Computed values

compound; space group; system; functional; remark; result
triclinic ordered AlTe0.5S2.5; P1, triclinic; -; G0W0 with spin-orbit coupling; -; calculated band gap 3.02 eV
12R-Ba4CeMn3O12; -; -; r²SCAN+U; -; "free energy of adsorbed OH 1.31 eV; overpotential of oxygen evolution 0.98 V; free energy of the step from OH to O 2.21 eV; distance from 1.6 eV of the free energy of the step from OH to O 0.61 eV"
monoclinic Bi2Si2O7; P2_1/c, monoclinic; -; r²SCAN; -; volume 13.9 Å³ per atom
monoclinic TlBiP2S6; P2_1, monoclinic; (10-2) surface plane; r²SCAN+rVV10; -; surface energy 0.29 J/m²
orthorhombic IrCdIn; Pmmm, orthorhombic; -; r²SCAN; -; bulk modulus 120 GPa
cubic Rb3SbS3; P2_13, cubic; neutral S monovacancy; r²SCAN; -; change of the net moment by a vacancy 0.00 μB
orthorhombic Hf2B3; Cmcm, orthorhombic; interstitial Ag atom; r²SCAN; with one B atom pushed out of its site; volume that one added Ag atom takes up 27.0 Å³
CuIn2PS2; I-4m2; -; r²SCAN; -; volume 22.7 Å³ per atom
ZnInAsSe; Pmn21; -; HSE; -; "calculated least direct gap 1.03 eV; calculated band gap with spin-orbit coupling 0.98 eV"
tetragonal UMn2Ge2; I4/mmm, tetragonal; -; r²SCAN; -; formation energy -0.41 eV per atom
trigonal zinc titanium nitride (ZnTiN2); P3m1, trigonal; -; r²SCAN; -; volume 10.6 Å³ per atom
trigonal Nb10Si6N; P-31m, trigonal; -; r²SCAN; -; formation energy -0.80 eV per atom